First-principles data

Crystal & Method & Shortest bond from adsorbate O to surface Pt [Å] & Shortest bond from adsorbate C to surface Pt [Å] & Longest O-C bond length within the adsorbate [Å] & Longest C-C bond length within the adsorbate [Å] \\
\hline
Pt(111) with adsorbed OC(O)CC(O)O & rev-vdW-DF2 & 2.02 & 2.08 & 1.33 & 1.53 \\